Calculated properties

At the r²SCAN level, alpha-ditantalum carbide(0001) surface shows an E_surf of 3.13 J/m².
At the r²SCAN level, YMg4Cu [Cmmm] shows a G of 25 GPa and an elastic modulus (E) of 64 GPa.